Computed values

According to r2SCAN, orthorhombic Ni5Be6 (space group Immm) has a net magnetization of 0.0 Bohr magnetons per atom.

According to PBEsol, orthorhombic BaRu2SiC (space group Cmcm) has a net magnetization of 0.0 Bohr magnetons per atom.

According to r2SCAN, trigonal Ca6Sb(BO3)2As (space group P-3m1) has a net magnetization of 0.0 Bohr magnetons per atom.

According to r2SCAN, tetragonal Y2CoOs3Si4 (space group P4mm) has a net magnetization of 0.0 Bohr magnetons per atom.

According to r2SCAN+U, monoclinic LiNi8Ga3O16 (space group C2) has a net magnetization of 0.4 Bohr magnetons per atom.

According to r2SCAN+rVV10, BaMg2Sb2 (space group P-3m1) has a net magnetization of 0.0 Bohr magnetons per atom.

According to r2SCAN+rVV10, hexagonal BaCuSi (space group P63/mmc) has a net magnetization of 0.0 Bohr magnetons per atom.

According to r2SCAN+rVV10, tetragonal Mg3As2 (magnesium arsenide) (space group I-42d) has a net magnetization of 0.0 Bohr magnetons per atom.

At the r2SCAN level, monoclinic CoNi3Pt2 (space group C2/m) shows a net magnetization of 0.9 Bohr magnetons per atom.

According to r2SCAN+rVV10, Ba3NiC6 (space group P63/m) has a net magnetization of 0.0 Bohr magnetons per atom.

At the r2SCAN level, orthorhombic HgAlSiO4(OH) (space group Pnma) shows a net magnetization of 0.0 Bohr magnetons per atom.

According to optB86b-vdW, trigonal WSeS (tungsten sulfoselenide) (space group P31c) has a net magnetization of 0.0 Bohr magnetons per atom.

At the r2SCAN level, triclinic La2Si2O7 (lanthanum disilicate) (space group P-1) shows a net magnetization of 0.0 Bohr magnetons per atom.

According to HSE06, BeSi3O7 (space group Aem2) has a net magnetization of 0.0 Bohr magnetons per atom.

At the HSE06 level, CuHgBeInTe4 (space group I-4) shows a net magnetization of 0.0 Bohr magnetons per atom.

According to PBEsol, TiNiGe half-Heusler has a net magnetization of 0.0 Bohr magnetons per atom.